Calculated properties

At the r²SCAN level, an O atom (neighbours Ga at 1.86 Å (which has 3 O), Zn at 1.98 Å (4 O), Zn at 2.14 Å (4 O), Zn at 2.22 Å (4 O); 2.78 Å from the defect) at an O vacancy (charge +1; the missing O was bonded to 1 Ga and 2 Zn; nearest metals Ga at 1.7 Å, Zn at 1.9 Å, Zn at 2.3 Å, Zn at 3.3 Å and Zn at 3.6 Å) in amorphous Ga-Zn oxide (Ga:Zn = 1:5) (remark: not checked against measurements; a learned potential made the glass; the structure isn't a minimum in HSE06; this form is never the stable one in HSE06) shows an isotropic ¹⁷O hyperfine coupling of -34.5 MHz, a principal ¹⁷O hyperfine value (smallest in size) of -22.7 MHz, a principal ¹⁷O hyperfine value (middle in size) of -22.8 MHz and a principal ¹⁷O hyperfine value (largest in size) of -58.1 MHz.